RPBE//rev-vdW-DF2 gives the reaction H2* → 2 H* on Ru(10-15) precovered with 2.4 acac per nm² (1.69 nm² cell, acac: acetylacetonate) (remark: it may split as it lands; the top lies below the separated reactants or products) a forward activation barrier from the adsorbed reactant of -0.10 eV.
r2SCAN meta-GGA gives a bromine interstitial (Brᵢ) in TiSi₂ (space group Cmcm, no. 63) (most stable site, Br takes a site of Si and pushes that atom out, Br next to 6 Ti and 7 Si, host Si displaced off the lattice sites, Br taken from HBr with release of H2) (remark: not checked against measurements; the lowest interstitial has a host atom off its site, which may take a high barrier to reach) a heat of solution without zero-point correction of 7.88 eV and a heat of solution with zero-point correction of 7.88 eV.
HSE06-D3(BJ) on r2SCAN+rVV10 geometries gives PtSSe (S-Pt-Se upward) on PtS₂, AbC AcB stacked heterobilayer (sites lettered from the bottom, anions in capitals, strained to a common lattice) (remark: not checked against measurements) a potential step (top vacuum minus bottom vacuum) of 846.4 mV.
BEEF-vdW on rev-vdW-DF2 geometries predicts that an ordered monolayer of the thiol C12H26S (R-SH → RS* + ½ H2, R = dodecyl) on pristine Al(111) (3.63 molecules per nm², 1 per cell) (remark: this kind of calculation missed its lab check; such changes were mostly too negative; a thicker slab binds a little more weakly) has a ΔΦ of -0.78 eV.
r2SCAN meta-GGA gives the N-O pair (N off-centre on a vacant Ni site and O off-centre on a vacant Ni site) in NiSi (space group Pnma) (MnP type structure, 96-site supercell, 2.45 Å apart, on lattice sites 2.65 Å apart, sharing 1 host neighbour, N beside 4 Si, O beside 3 Si) a minimum O-Si distance of 1.76 angstrom and an O off-site displacement of 1.41 angstrom.
r2SCAN+rVV10//rev-vdW-DF2 gives cyclo[CCCHCH2CHCCHCH] adsorbed on Pt(111) (remark: the same calculation in rev-vdW-DF2 missed its lab check) an energy of formation from CH₄(g) and H₂(g) of 9.13 eV.
LAK with a full core hole on r2SCAN geometries gives an O atom (neighbours Zn at 1.96 Å (which has 4 O), Zn at 1.98 Å (4 O), Zn at 2.01 Å (5 O), In at 2.13 Å (5 O)) in amorphous mixed oxide of indium, gallium and zinc in the atomic proportions 5:1:6 (defect-free, quenched sample 6, 1 eV broadening, energy scale calibrated to ZnO's measured peak) (remark: not checked against measurements; a learned potential made the glass) an O K-edge σ_abs at peak 1 of 2 of 1.00 Mb and a X-ray absorption cross-section σ at the 2nd of 2 O K-edge peaks of 1.04 Mb.
RPBE on rescaled rev-vdW-DF2 geometries predicts that a single I-for-Si substitution 4.5 Å deep in the Mo/Si-terminated (110) slab of tetragonal MoSi₂ (remark: the same calculation in rev-vdW-DF2 missed its lab check on pure metals) has a ΔE for host + HI(g) → host with I replacing one Si + ½ H₂(g) + Si(s) of 5.09 eV.
r2SCAN meta-GGA gives Hf diffusion along the Σ5 (210)[001] symmetric tilt grain boundary in fcc Cu (remark: this method missed its lab check) a segregation energy relative to the most stable site in bulk Cu (negative = favourable) of -1.22 eV.
ωB97M-V//ωB97X-D3(BJ) gives the gas-phase dissociative ionization e⁻ + Pt(C2Me2)(CO)2 → Pt(C2Me2)(CO)⁺ + CO + 2 e⁻ (C2Me2: 2-butyne) (remark: not checked against measurements; far from the other functionals) a reaction threshold energy from thermochemistry at 0 K of 9.03 eV.
PBE0-D3(BJ)//ωB97X-D3(BJ) gives an intermediate of the gas-phase addition Nb((CH3)3CN)(N(CH3)2)3 + BCl3 → Nb(BCl2NC(CH3)3)(N(CH3)2)3Cl (singlet, with both the old and the new bonds) (remark: not checked against measurements) an enthalpy relative to the separated reactants at 298 K of -138.1 kJ mol⁻¹.
rev-vdW-DF2 gives Al(N(CH3)2)3 adsorbed on Al/Sc-terminated Al3Sc(111) precovered with 2.0 Me-amd per nm² (2.03 nm² cell, Me-amd: N,N'-dimethylacetamidinate) a total net Bader charge summed over the adsorbate atoms of -0.74 e, a work-function difference between the surface with and without the adsorbate of -0.04 eV and a highest harmonic wavenumber of the adsorbate of 3074 cm⁻¹.
RPBE ΔSCF on r2SCAN+rVV10 geometries gives an N atom (in C6H18N3Ti; bonded to 2 H and Ti) of the adsorbed product of the step N-Ti(NEtMe)3* + NH3 → N-Ti(NH2)(NEtMe)2* + HNEtMe (earlier: Ti(NEtMe)4 binds at N-H and loses NEtMe as HNEtMe) on NH-terminated TiN(111) (1 ML of NH on the sites of the next N layer) (coverage 1.08 per nm²) (remark: not checked against measurements; an idealized termination; the product may have lower forms; the hole is probably overscreened in this small cell) an E_B(N 1s) + Φ(adsorbate-free surface) − E_B(N 1s of N bonded to 3 H in gas-phase NH₃) of -5.56 eV.
PBE0-D3(BJ) on r2SCAN+rVV10 geometries gives the reaction W-O + H2S → W-SH + H-O of one molecule with one W-O bond in WO₃ glass (at one 1.81 Å bond picked as typical, with the attacked W bonded to 4 O, and the leaving O to 2 W at an angle of 124° to the bond) (remark: barely checked against measurements; a learned potential made the glass; its cells are open ones, with large voids; probably about 0.2 eV too low, to judge by coupled cluster on molecules; the search is unsure in glasses with a metal; the attacked bond doesn't fully break) a reaction barrier measured from the free molecule and the empty glass of 0.71 eV and a transition-state energy above the molecule's lowest state beside the bond of 1.25 eV.
r2SCAN + harmonic transition-state theory predicts that dangling bond on a germanium atom with two Ge and one O nearest neighbors, in the vicinity of the GeO₂/Ge(001) interface (0.9 Å into the Ge from interface 1, total charge 0, reaction: Ge• + HF → Ge-F + H) (remark: one path at one site in one model; a route with other bond changes is lower; an end point may not be fully relaxed; more than one step, with one saddle converged; the path dips below its start; only H's modes are counted, with one too many at the saddle; no tunnelling; not checked against measurements) has a forward H/D kinetic isotope effect at 125 °C of 2.9 and a forward H/D kinetic isotope effect at 400 °C of 1.6.
HSE06 on r2SCAN geometries predicts that an O atom (bonded to 3 In; 2.91 Å from the defect) at an O vacancy holding two H (charge +2; as one H on metal and a hydroxyl; the missing O was bonded to 1 In and 3 Zn; nearest metals In at 1.9 Å, Zn at 2.2 Å, Zn at 2.2 Å, Zn at 2.3 Å and In at 3.3 Å) in amorphous In-Zn-O with In:Zn = 1:3 (remark: such values missed their lab check; a learned potential made the glass) has a NQCC C_Q for ¹⁷O of 5.06 MHz.
r2SCAN+rVV10 gives wurtzite GaN with Zn on 25% of the cation sites and Ge on 25% of the cation sites (stress-free, one quasi-random Ga24Zn12Ge12N48 cell, uniform polarization reversal through the layered hexagonal structure) (remark: this method missed its lab check; real films switch at far lower fields) an intrinsic coercive field for forward switching, from the steepest slope of the energy path of 40.7 MV/cm and an ideal coercive field from the steepest point of the switching energy profile, backward of 39.7 MV/cm.
DD-r2SCAN predicts that a germanium-for-hafnium substitution (GeHf) in HfZrO₄ (space group Pc, no. 7) (net spin 1 μB at charge -1 and 0 μB at charge -2) (remark: one charge is never the lowest (negative U); such values missed their lab check) has a Franck–Condon relaxation energy in charge state -1 after a vertical transition from charge state -2 of 1.32 eV, a Huang-Rhys parameter for charge state -1, from the relaxed geometry of charge state -2 of 27, an effective vibrational energy ħΩ of the charge -1 state along the -1/-2 configuration coordinate of 45 meV, a Franck–Condon relaxation energy in charge state -2 after a vertical transition from charge state -1 of 1.29 eV, a Huang-Rhys parameter for charge state -2, from the relaxed geometry of charge state -1 of 28 and an effective vibrational energy ħΩ of the charge -2 state along the -1/-2 configuration coordinate of 41 meV.
RPBE on rescaled r2SCAN geometries gives interstitial C paired with Mn substituting for Ir in Ir (space group Fm3̄m, no. 225) (108-site supercell, 2.05 Å apart, sharing 4 host neighbours, C beside 5 Ir) (remark: not checked against measurements; the functionals find different magnetic states) an E_b (positive if bound) of 0.301 eV.
HSE06-D3(BJ)//r2SCAN+rVV10 predicts that the ligand transfer F* + Hacac → acac* + HF, which hands acac to a top Sc atom (originally bonded to 5 F) on five-coordinate site of ScF₃(100) (1.62 nm² cell) (remark: r2SCAN+rVV10 missed its lab check on barriers; a higher saddle may lie on the way; a lower path may exist; a more strongly bound state lies off this path) has an overall activation barrier including product desorption (maximum energy increase from any state to a subsequent one) of 1.06 eV.
optB88-vdW on rev-vdW-DF2 geometries gives an ordered monolayer of the sulfonic acid C18H38O3S (R-SO3H → RSO3* + ½ H2, R = octadecyl) on bare NiAl(110) (3.46 molecules per nm², 2 per cell) (remark: not checked against measurements; noisy by about 0.05 eV) a Φ_bare of 4.89 eV.
r2SCAN ΔSCF on r2SCAN+rVV10 geometries gives a Sn atom (in C4H12N2Sn; bonded to 2 N, and to 2 O of the surface) of the adsorbed product of the step O-H* + O-Sn(NMe2)3* → (O)2Sn(NMe2)2* + HNMe2 (earlier: Sn(NMe2)4 binds at O-H and loses NMe2 as HNMe2) on hydroxylated rutile SnO₂(110) with 4.7 terminal and 4.7 bridging OH per nm² (coverage 0.78 per nm²) (remark: not checked against measurements; the product may have lower forms) a Sn 3d5/2 CLS relative to Sn with 4 N neighbors in gaseous Sn(N(CH3)2)4 of 0.79 eV, an initial-state part of the Sn 3d5/2 shift (relative to Sn bonded to 4 N in gaseous Sn(NMe2)4) of 1.62 eV and a final-state (screening) part of the Sn 3d5/2 shift (relative to Sn bonded to 4 N in gaseous Sn(NMe2)4) of -0.83 eV.
PBE0-D3(BJ)/SMD//B3LYP-D4 with no outer waters and a literature proton hydration energy predicts that the aqueous half-reaction [Cu(NH3)3(H2O)3]³⁺ + e⁻ ⇌ [Cu(NH3)3(H2O)2]²⁺ + H2O (remark: the same calculation in ωB97M-V/SMD missed its lab check; the method's mean absolute error on like measurements is 0.38 V) has a standard redox potential (vs. SHE) of 2.75 V.
DFT-LDA gives Pca2₁ Hf₀.₂₅Zr₀.₇₅O₂ with 3.12% Ti on the cation sites (stress-free, one quasi-random Zr24Hf7TiO64 cell, uniform polarization reversal with the polar and spacer layers swapping roles) (remark: not checked against measurements) an E_reversed − E_initial (dopants fixed in place) of 0.8 meV per formula unit and a half the switched polarization along c of 56.8 μC/cm².
HSE06 on r2SCAN geometries predicts that a Zn atom (neighbours O at 1.90, 1.92 and 2.12 Å; H at 1.73 Å; nearest metal In at 2.77 Å; 1.73 Å from the defect) at an O vacancy holding one H (charge -1; as H on metal; the missing O was bonded to 1 In and 3 Zn; nearest metals Zn at 1.7 Å, Zn at 1.9 Å, In at 2.1 Å, Zn at 2.6 Å and Zn at 2.9 Å) in amorphous In-Zn-O with In:Zn = 1:5 (remark: such values missed their lab check; a learned potential made the glass; it may ionize in a larger cell; metals trap two of the electrons, and in HSE06 such forms are almost never as stable as charge +1) has an electric quadrupole interaction constant C_Q(⁶⁷Zn) of -27.7 MHz and an EFG asymmetry parameter η of 0.62.
optB88-vdW on rev-vdW-DF2 geometries gives an ordered monolayer of the carboxylic acid C5H10O2 (R-COOH → RCOO* + ½ H2, R = butyl) on pristine Nb(110) (5.21 molecules per nm², 2 per cell) (remark: not checked against measurements; a carboxylate has bent over, and binds through its carbon too) a ΔE_rxn per molecule (vs uncoated surface + gas, negative if favourable) of -3.43 eV.
r2SCAN meta-GGA predicts that lateral O diffusion within the coincidence-lattice interface of Ir(111) on Ti-terminated TiN(111) (matched at 16:13 surface cells, rotated by 13.9°, TiN strained by 0.8% and 0.8%) (remark: this method missed its lab check; an idealized interface) has an O interstitial migration barrier along [1̄01] of 1.67 eV and an O interstitial migration barrier along [12̄1] of 1.67 eV.
r2SCAN meta-GGA predicts that V_O near the interfaces of SiO₂ on the two polar faces of 4H-SiC (1.2 Å into the amorphous SiO2 from interface 2, the C face, (000-1), of 4H-SiC against SiO2, total charge 0, reaction: Si-Si + H2O → Si-OH + H-Si) (remark: one path at one site in one model; the top is that of the reactants' approach, before the bond breaks; the bond breaks after this top; not checked against measurements) has an apparent reaction barrier measured from the isolated neutral site and gaseous H₂O of -0.44 eV.
r2SCAN+rVV10//rev-vdW-DF2 gives the reaction Rh(CH2CHCH2)(CO)2* → Rh(CH2CHCH2)(CO)* + CO* on Rh(211) precovered with 11.2 H per nm² (1.07 nm² cell) (remark: the same calculation in rev-vdW-DF2 missed its lab check on clean surfaces' barriers; the slab's lower magnetic state isn't used; it binds differently on the clean surface) a coverage-induced shift of the transition-state energy from its clean-surface value, both relative to the gas phase of 1.02 eV.
DFT (PBEsol) gives the band of the antisymmetric Si-N stretch of NH bonded to two Si (one mode per cell) at the reacting site before the step Ru(dmbd)(CO)3 → Ru(dmbd)(CO)2* + CO (dmbd = 2,3-dimethylbutadiene) on β-Si₃N₄(0001) with 6.0 NH₂/nm² and 6.0 NH/nm² (1.5 nm² cell) (remark: not checked against measurements; less sure, as it couples to atoms that were held) an IR intensity per cell from the dynamic dipole normal to the surface of 3.1 km/mol.
r2SCAN meta-GGA gives the boron-hydrogen pair (B(Al)–Hᵢ) in 2H-AlN (net spin 1 μB at charge 0 and 0 μB at charge -1, in a metastable form at charge -1) (remark: one charge is never the lowest (negative U); such energies were too low in their lab check) a vertical excitation energy from the defect level to the CBM, initial charge state -1 of 1.87 eV and a vertical emission energy for radiative hole capture at charge state -1 of 3.04 eV.
r2SCAN meta-GGA gives an excess carbon atom in a-Ru₈₀P₂₀ (in one cell, at the most stable site, with nearby atoms Ru 1.94, Ru 1.98, Ru 2.05, Ru 2.10, Ru 2.15, Ru 2.37 Å away) (remark: a learned potential made the glass) an AIM charge of C of -0.75 e, an approximate partial molar volume of carbon (per atom) of 6.3 Å³ and a maximum host-atom displacement d_max (found for ruthenium) of 0.51 angstrom.